Computed values

- tetragonal Al₂SiTe (I-42d, No. 122): r2SCAN, harmonic softest optical mode frequency at the Γ point (r2SCAN, negative for an unstable mode) 81 cm⁻¹, highest zone-centre mode frequency from r²SCAN, neglecting LO–TO splitting 470 cm⁻¹, minimum r2SCAN phonon frequency at cell-doubling zone-boundary points (negative if imaginary) 62 cm⁻¹, r²SCAN minimum phonon frequency (negative if imaginary, otherwise set to 0) 0 cm⁻¹, maximum phonon energy ħω_max (r²SCAN) 486 cm⁻¹, mean vibrational frequency from the r²SCAN functional 233 cm⁻¹
- BaGe2 (Pnma), (210) surface: RPBE non-dissociative CO₂ adsorption energy with the RPBE functional -0.16 eV
- AgMnO4 (P21/c): r2SCAN elastic shear modulus 12 GPa, Young modulus 33 GPa
- trigonal ordered Hf₀.₅Ti₁.₅C (P-3m1, No. 164): r2SCAN elastic shear modulus 51 GPa, Young modulus 137 GPa
- monoclinic barium gallium arsenide BaGa₂As₂ (P2₁/c, No. 14), Hᵢ: the study of a defect (r2SCAN, against HSE06's band edges) mid-gap defect formation energy in the most favourable chemical-potential limit 1.40 eV
- CuPt-ordered Ga₀.₅Al₀.₅As, (11-20) facet: the study of adsorption in HSE06 (starting from r2SCAN's structures) ΔE_C* (HSE06) 4.19 eV
- Aurivillius-phase SrBi2Ta2O9 (Cmc21), (100) surface, another cut: r2SCAN E_surf 1.3 J m-2
- tetragonal titanium aluminum silicide TiAl₂Si (I-4m2, No. 119): r2SCAN compression modulus 127 GPa
- orthorhombic Ag₂SnSe₂S (Cmc2₁, No. 36): a search for surface states (r2SCAN+rVV10) calculated intrusion of empty surface bands into the bulk gap 0.00 eV, calculated extension of filled surface states into the gap from the valence band edge 0.00 eV, calculated energy range of the band gap covered by surface states 0.00 eV
- cubic calcium ruthenium oxide Ca₄Ru₆O₁₉ (I23, No. 197): r2SCAN average volume per atom 13 Å^3/atom
- NbRh3Al2 (P4/mmm): r2SCAN magnetic moment per atom 0.0 μB/atom
- tetragonal Ag₂GaBSe₄ (I-4, No. 82), temperature: 300, carriers: electrons, doping: 19: r2SCAN's bands with HSE06's correction to the gap (with spin-orbit coupling) calculated band gap in the presence of spin-orbit coupling 1.90 eV